DFT results

| Crystal | Case | Method | Remark | 33 component of the piezoelectric strain tensor d [pm/V] | 31 component of the piezoelectric strain tensor d [pm/V] | 32 component of the piezoelectric strain tensor d [pm/V] | 15 component of the piezoelectric strain tensor d [pm/V] | 24 component of the piezoelectric strain tensor d [pm/V] | Effective piezoelectric coefficient d33,f of a clamped film along c [pm/V] |
|---|---|---|---|---|---|---|---|---|---|
| polar Pca2₁ phase of HfO2 with 6.25 cat.% Bi and compensating vacancies on 1.56% of O sites | fully relaxed, one Hf30Bi2O63 special quasirandom structure (SQS), single-domain, x_1 along the long axis and x_3 along P, with P referenced to fluorite | DFT-LDA | not checked against measurements | -2.3 | -2.0 | -2.1 | -2.3 | 7.3 | -3.73 |